DFT-PBEsol run on tetragonal (P42/nmc) Hf0.5Zr0.5O2 with Zn on 3.12% of the cation sites and compensating vacancies on 1.56% of the O sites, stress-free, one quasi-random Zr16Hf15ZnO63 cell (remark: not checked against measurements) finished: shortest pseudocubic lattice parameter = 5.062 angstrom, intermediate pseudocubic lattice constant = 5.063 angstrom, longest pseudocubic lattice parameter = 5.169 angstrom
DFT-HSE06 run on P21/c-phase Hf0.5Zr0.5O2 doped with aluminum (6.25% of cations), with oxygen vacancies on 1.56% of oxygen sites for charge compensation and on another 1.56% without compensation, zero pressure, one Hf15Zr15Al2O62 SQS (remark: not checked against measurements) finished: shortest pseudocubic lattice parameter = 5.125 angstrom, intermediate pseudocubic lattice constant = 5.149 angstrom, longest pseudocubic lattice parameter = 5.300 angstrom
DFT-PBEsol run on non-ferroelectric orthorhombic HfO2 with Pbcn symmetry, +2% biaxial strain relative to the polar phase's (101) plane, lowest-energy orientation for this phase (remark: not checked against measurements) finished: shortest pseudocubic lattice parameter = 4.952 angstrom, intermediate pseudocubic lattice constant = 5.118 angstrom, longest pseudocubic lattice parameter = 5.633 angstrom
DFT-r2SCAN run on P42/nmc-phase HfO2 with 12.5% Gd and 6.25% Ti cation substitution, compensated by vacancies on 3.12% of the O sites, zero pressure, one Hf26Gd4Ti2O62 SQS (remark: not checked against measurements; the tetragonal cell is distorted, and is tetragonal only on average; nearer to cubic than to tetragonal) finished: shortest pseudocubic lattice parameter = 5.117 angstrom, intermediate pseudocubic lattice constant = 5.130 angstrom, longest pseudocubic lattice parameter = 5.145 angstrom
r2SCAN+rVV10 run on Ce-alloyed polar Pca2₁ ZrO2 with Ce on 6.25% of cation sites, in-plane cell vectors of the polar phase's (111) plane scaled by -1% biaxial strain, own orientation of lowest energy, one special quasi-random Zr30Ce2O64 cell (remark: not checked against measurements) finished: shortest pseudocubic lattice parameter = 5.074 angstrom, intermediate pseudocubic lattice constant = 5.099 angstrom, longest pseudocubic lattice parameter = 5.261 angstrom
DFT-PBEsol run on (In, Ta)-codoped t-HfO2 (P42/nmc) with dopants on 3.12% and 3.12% of cation sites, respectively, zero pressure, one Hf30InTaO64 SQS (remark: not checked against measurements; the tetragonal cell has distorted in this method) finished: shortest pseudocubic lattice parameter = 5.053 angstrom, intermediate pseudocubic lattice constant = 5.085 angstrom, longest pseudocubic lattice parameter = 5.167 angstrom
r2SCAN+rVV10 run on indium and niobium co-doped ZrO2, monoclinic P21/c polymorph, 12.5% and 12.5% of cation sites respectively, zero pressure, one Zr24In4Nb4O64 SQS (remark: not checked against measurements) finished: shortest pseudocubic lattice parameter = 5.111 angstrom, intermediate pseudocubic lattice constant = 5.217 angstrom, longest pseudocubic lattice parameter = 5.278 angstrom
r2SCAN+rVV10 run on antipolar Hf0.5Zr0.5O2 (orthorhombic, Pbca, No. 61) with cation-site occupancies of 3.12% Y and 3.12% Ga and a compensating O-site vacancy fraction of 1.56%, zero pressure, one Hf15Zr15YGaO63 SQS (remark: not checked against measurements) finished: shortest pseudocubic lattice parameter = 5.019 angstrom, intermediate pseudocubic lattice constant = 5.078 angstrom, longest pseudocubic lattice parameter = 5.235 angstrom
DFT (LDA) run on tetragonal (P42/nmc) ZrO2 with Zn on 3.12% of the cation sites and W on 3.12% of the cation sites, stress-free, one quasi-random Zr30ZnWO64 cell (remark: not checked against measurements) finished: shortest pseudocubic lattice parameter = 5.029 angstrom, intermediate pseudocubic lattice constant = 5.032 angstrom, longest pseudocubic lattice parameter = 5.114 angstrom
DFT-r2SCAN run on Ca:Hf0.5Zr0.5O2 in the antipolar Pbca phase, 3.12 cation% Ca, with compensating V_O on 1.56% of O sites, in-plane cell vectors of the polar phase's (001) plane scaled by +2% biaxial strain, own orientation of lowest energy, one special quasi-random Zr16Hf15CaO63 cell (remark: not checked against measurements) finished: shortest pseudocubic lattice parameter = 4.963 angstrom, intermediate pseudocubic lattice constant = 5.157 angstrom, longest pseudocubic lattice parameter = 5.374 angstrom
r2SCAN+rVV10 run on Ti-alloyed polar Pca2₁ Hf0.5Zr0.5O2 with Ti on 6.25% of cation sites, in-plane cell vectors of the polar phase's (001) plane scaled by +1% biaxial strain, own orientation of lowest energy, one special quasi-random Hf15Zr15Ti2O64 cell (remark: not checked against measurements) finished: shortest pseudocubic lattice parameter = 4.999 angstrom, intermediate pseudocubic lattice constant = 5.069 angstrom, longest pseudocubic lattice parameter = 5.295 angstrom
DFT (LDA) run on orthorhombic antipolar HfO2 (space group No. 61, Pbca) containing cerium on 6.25% of its cation sites, in-plane cell vectors of the polar phase's (001) plane scaled by -2% biaxial strain, own orientation of lowest energy, one special quasi-random Hf30Ce2O64 cell (remark: not checked against measurements) finished: shortest pseudocubic lattice parameter = 4.906 angstrom, intermediate pseudocubic lattice constant = 5.096 angstrom, longest pseudocubic lattice parameter = 5.202 angstrom